crystal; symmetry; functional; result
Ta2SrCs2O7; R-3m, #166; r²SCAN; net magnetic moment 0.0 μB per atom
PbSc3C; Pm-3m, #221; anisotropic Eliashberg theory in r2SCAN; superconducting temperature by anisotropic Eliashberg theory in r2SCAN 0.0 K